Calculated properties

| Formula | Space group | System | lab value | Method | Remark | Result |
|---|---|---|---|---|---|---|
| Fe4CoNi3 | I4/mmm | - | - | PBEsol | - | a-axis length 4.965 Å; cell parameter along the c axis 6.982 Å |
| Zn5MgO6(100) | C2/m, #12 | slab thickness = 12.8 Å | - | r2SCAN+D4 | - | calculated energy gap 1.6 eV |
| RhNi5MnTa | Pmmm, #47 | - | - | r2SCAN+rVV10 | doubtful: it includes the strain energy of another functional's geometry | E_mix (ref. TaMnRh6 and TaMnNi6, both P4/mmm) -1.306 meV per atom |
| Sr4RhPt | C2/c | (001) surface, 11.1 Å film | - | WC | - | electronic DOS in a window of about ±0.2 eV centered on the Fermi energy 0.467 states/eV per atom |
| Pd4RuTi3(110) | P4/mmm, #123 | slab thickness = 4.5 Å | - | HSE06 | doubtful: it includes the strain energy of another functional's geometry | surface energy per unit area 1.8 J/m² |
| Ba2NF(10-10) | R-3m, #166 | slab thickness = 5.7 Å | - | r2SCAN+D3(BJ) | - | work function 1.9 eV |
| Au12AgIn3 | Amm2 | neutral Au vacancy (site 2 of 6), 32-atom cell, from the pure elements | - | vdW-DF3-opt2 | doubtful: it includes the strain energy of another functional's geometry | defect formation energy 0.5 eV |
| K2Pd3Se4 | Fddd | neutral Pd-on-Se antisite, 36-atom cell, from the pure elements | - | r2SCAN | - | defect formation energy 2.3 eV |
| AuCo2Si4 | R-3m, #166 | point defect Cd_Au, 1-in-4 replacement | - | vdW-DF-C09 | - | electronic DOS in a window of about ±0.4 eV centered on the Fermi energy 0.369 states/eV per atom |
| Co2PdNi2 | I4/mmm | (110) surface, 5.4 Å film | - | HSE06 | doubtful: the cells may be in different spin or electronic states, so their differences needn't come from the stated change | electronic DOS in a window of about ±0.2 eV centered on the Fermi energy 0.233 states/eV per atom; spin polarization around the Fermi energy -11.30 %; maximum spin magnetic moment on a single atom 2.485 Bohr magnetons |
| AgAuPdSc | I-4m2, #119 | point defect H_i (q = 0), 32-atom supercell | - | GAM | - | electronic DOS in a window of about ±0.4 eV centered on the Fermi energy 0.408 states/eV per atom |
| Sn3CuAu2(100) | C2/m, #12 | slab thickness = 6.5 Å | - | r2SCAN | - | surface energy per unit area 0.8 J/m² |
| Sr2Pd | I4/mmm | Li substituting for Pd, 1 in 9 | - | r2SCAN | - | a-axis length 3.824 Å; cell parameter along the c axis 14.47 Å; average distance from the dopant site to its 8 nearest neighbors 3.383 Å; change in average atomic volume 1.803 % |
| ZnY5(101) | P4/mmm, #123 | slab thickness = 10.2 Å | - | WC | - | electronic DOS in a window of about ±0.2 eV centered on the Fermi energy 1.528 states/eV per atom |
| Ga4BAs5 | R3m, #160 | point defect V_As (q = 0) (site 3 of 5), 70-atom supercell | - | HSE06 | doubtful: the k-mesh, or the interpolation on it, may be too coarse | calculated ε(lowest unoccupied) − ε(highest occupied) 0.062 eV |
| FeTiSi | P-62m, #189 | - | - | r2SCAN | - | electronic DOS in a window of about ±0.4 eV centered on the Fermi energy 0.664 states/eV per atom; spin polarization around the Fermi energy -2.85 %; maximum spin magnetic moment on a single atom 1.579 Bohr magnetons |
| RhTaP(010) | Pnma, #62 | slab thickness = 7.5 Å | - | TASK | - | work function 4.1 eV |
| ordered PbS0.2Te0.8(11-20) | R-3m, #166 | slab thickness = 9.0 Å | - | rSCAN | doubtful: it includes the strain energy of another functional's geometry | surface energy per unit area 0.3 J/m² |
| Mo5V3N8 | P-3m1, #164 | point defect B_N (next to 3 Mo and 3 V), 1-in-16 replacement | - | PBEsol | - | electronic DOS in a window of about ±0.4 eV centered on the Fermi energy 0.451 states/eV per atom |
| WZrPdSe6 | Cm, #8 | 2D sheet, 1L | - | rev-vdW-DF2 | - | electronic DOS in a window of about ±0.2 eV centered on the Fermi energy 0.292 states/eV per atom |
| TiNbMo2Al12 | I4/mmm | - | - | LAK | - | electronic DOS in a window of about ±0.4 eV centered on the Fermi energy 0.299 states/eV per atom |
| Al3Np | Pm-3m, #221 | point defect Np_Al (q = 0), 32-atom supercell | - | PBEsol | doubtful | net spin magnetic moment per cell 0.213 Bohr magnetons; maximum spin magnetic moment on a single atom 3.409 Bohr magnetons |
| Cu3Pt5 | R-3m, #166 | point defect V_Pt (q = 0) (site 1 of 3), in the copper-rich limit, using a cell of 32 atoms | - | r2SCAN | doubtful | defect formation energy 1.3 eV |
| ReRb2I6 | Fm-3m, #225 | - | a = 11.32 Å (K2PtCl6 type) | HSE06 | not the ground state | a-axis length 11.57 Å; ρ 4.791 g/cm^3; mean nearest-neighbor separation 3.033 Å; min. internuclear distance 2.729 Å |